Crystal & Case & Method & Remark & Result \\
\hline
the gas-phase reaction Ga(dmap) + H2O → Ga(OH) + Hdmap & dmap: 1-dimethylamino-2-propoxo & r2SCAN-D4//PBE0-D3(BJ) & not checked against measurements; the saddle lies below the separated products; the reactants first form a complex; the barrier from the reactants' complex may be much higher & activation enthalpy at 298 K (one step, from separated reactants) -26.9 kJ/mol \\
gas-phase reaction Ga(iPr-amd) + H2O → Ga(OH) + HiPr-amd & iPr-amd: N,N'-diisopropylacetamidinato & r2SCAN-D4//PBE0-D3(BJ) & not checked against measurements; the saddle lies below the separated products; the reactants first form a complex; the barrier from the reactants' complex may be much higher & activation enthalpy at 298 K (one step, from separated reactants) -28.2 kJ/mol \\
protonolysis reaction SiH$_{2}$Cl$_{2}$(g) + CH$_{3}$CH(CH$_{3}$)OH(g) → SiH$_{2}$ClOCH(CH$_{3}$)$_{2}$(g) + HCl(g) & - & r2SCAN-D4//ωB97X-D3(BJ) & the same calculation in ωB97M-V missed its lab check on activation energies & activation enthalpy at 298 K (from separated reactants, singlet path) 17.8 kJ/mol \\
gas-phase reaction Hf(MeCp)2(CH3)2 + cyclo[NHSiH2NHSiH2] → Hf(cyclo[NSiH2NHSiH2])(MeCp)2(CH3) + CH4 & second reactant: a molecular model of a silazane ring of two Si; surface modeled: silicon nitride & ωB97M-V//ωB97X-D3(BJ) & not checked against measurements; a structure keeps a stray imaginary mode & activation enthalpy at 298 K (from separated reactants, singlet path) 49.3 kJ/mol \\
gas-phase abstraction Ru(C2H5)Cp(CO)2 + H → Ru(C2H4)Cp(CO)2 + H2 & - & PW6B95-D3(BJ)//ωB97X-D3(BJ) & the same calculation in ωB97M-V missed its lab check on activation energies & activation enthalpy at 298 K (from separated reactants, doublet path) 10.5 kJ/mol \\
gas-phase reaction BH2F → BH + HF & - & ωB97M(2)//PBE0-D3(BJ) & not checked against measurements; the saddle lies below the separated products & activation enthalpy at 298 K (one step) 481.6 kJ/mol \\
gas-phase reaction HfCl3(NMe2) → HfHCl3 + MeN=CH2 & - & CCSD(T)//PBE0-D3(BJ) & not checked against measurements; the saddle lies below the separated products & activation enthalpy at 298 K (one step) 189.7 kJ/mol \\
gas-phase reaction AlH2(NEt2) → AlH + HNEt2 & - & CCSD(T)//PBE0-D3(BJ) & not checked against measurements & activation enthalpy at 298 K (one step) 272.1 kJ/mol \\
protonolysis reaction SiCl$_{4}$(g) + (CH$_{3}$)$_{3}$CNH$_{2}$(g) → SiCl$_{3}$NHC(CH$_{3}$)$_{3}$(g) + HCl(g) & - & PBE0-D3(BJ)//ωB97X-D3(BJ) & the same calculation in ωB97M-V missed its lab check on activation energies & activation enthalpy at 298 K (from separated reactants, singlet path) 44.4 kJ/mol \\
gas-phase reaction SiCl3OCH(CH2N(CH3)2)(CH3) → CH3CHCHN(CH3)CH3 + SiCl3OH & - & optB88-vdW//PBE0-D3(BJ) & the same calculation in ωB97M-V missed its lab check on main-group barriers & activation enthalpy at 298 K (one step) 197.4 kJ/mol \\
insertion reaction SiH$_{3}$N(CH$_{3}$)$_{2}$ + SiF$_{2}$ → CH$_{3}$N(CH$_{3}$)SiH$_{2}$SiHF$_{2}$ in the gas phase & - & CCSD(T)//ωB97X-D3(BJ) & the same calculation in ωB97M-V missed its lab check on activation energies & activation enthalpy at 298 K (from separated reactants, singlet path) 70.0 kJ/mol \\
the gas-phase ligand exchange SnCl4 + SiH3N(CH3)2 → Sn(N(CH3)2)Cl3 + SiH3Cl & - & CCSD(T)//ωB97X-D3(BJ) & not checked against measurements; its basis overbinds saddles with such heavy atoms, so the barrier is probably too low & activation enthalpy at 298 K (from separated reactants, singlet path) 22.4 kJ/mol \\
the gas-phase reaction WCl5 + SiH3NHSiH3 → W(N(SiH3)2)Cl4 + HCl & second reactant: a molecular model of an imide bridge; surface modeled: silicon nitride & PBE0-D3(BJ)//ωB97X-D3(BJ) (ωB97X-V for some structures) & not checked against measurements; strong spin-orbit coupling is left out & activation enthalpy at 298 K (from separated reactants, doublet path) 14.5 kJ/mol \\
gas-phase reaction MoCpEt(CO)3 → MoCpH(CO)3 + C2H4 & - & CCSD(T)//PBE0-D3(BJ) & not checked against measurements & activation enthalpy at 298 K (one step) 201.9 kJ/mol \\
the gas-phase reaction MoEt4 → MoHEt3 + C2H4 & - & PBE0-D3(BJ) & not checked against measurements & activation enthalpy at 298 K (one step) 151.8 kJ/mol; activation entropy at 298 K and 1 bar (one step) -47 J/(mol K) \\
gas-phase reaction Nb(NMe2)5 → NbH(NMe2)4 + MeN=CH2 & - & ωB97M(2)//PBE0-D3(BJ) & not checked against measurements; the saddle lies below the separated products & activation enthalpy at 298 K (one step) 149.3 kJ/mol \\